* clean Ru(0001) surface, reaction Mo(NMe2)4 → Mo(NMe2)3* + NMe2* (Mo(NMe2)4 = tetrakis(dimethylamido)molybdenum), lateral cell area: 1.01 nm²: r2SCAN+rVV10 (remark: a structure isn't fully relaxed; crowded by its periodic images) Bader charge on the reacting Ru atom in the transition state 0.20 e, Bader charge on the reacting Mo atom in the transition state 1.52 e, Bader charge on the reacting N atom in the transition state -1.05 e